We ran r2SCAN on Hf6C2ON3 (space group C2/m, no. 12) and found that its mean Bader basin volume (Hf) is 11.3 Å³, its mean Bader basin volume (C) is 13.4 Å³, its mean Bader basin volume (O) is 11.7 Å³ and its mean Bader basin volume (N) is 12.4 Å³.

When PtAu2Sn8 (space group C2/m, no. 12) is calculated with r2SCAN, the colour CIELAB (L*) is 90, the colour CIELAB (a*) is 1, the colour CIELAB (b*) is 0.00 and the colour CIELAB (C*) is 1.